DFT results

DFT (r2SCAN) gives an O vacancy with added H near the interface of amorphous La2O3 on amorphous SiO2 (6.1 Å into the amorphous La2O3 from interface 1) (remark: one site in one model; shallow levels aren't counted; the passivant doesn't stay bonded at the defect; includes a wider rearrangement of the stack; its depth differs with its charge) a stable charge with the Fermi level at the VBM of amorphous La2O3 of 3 e and a stable charge with the Fermi level at the CBM of amorphous La2O3 of 1 e.